First-principles data

Within r2SCAN on r2SCAN+rVV10 geometries, the adsorbed product of the step OMe* → H2C=O* + H* (earlier: OMe is adsorbed alone) on clean (111) surface of rhodium (1.01 nm⁻² coverage) (remark: the product may have lower forms) is found to have a work function of the adsorbate-covered surface of 4.97 eV.
Within r2SCAN on r2SCAN+rVV10 geometries, adsorbed atomic F on clean (0001) surface of cobalt (1.19 nm⁻² coverage) is found to have a work function of the adsorbate-covered surface of 5.13 eV.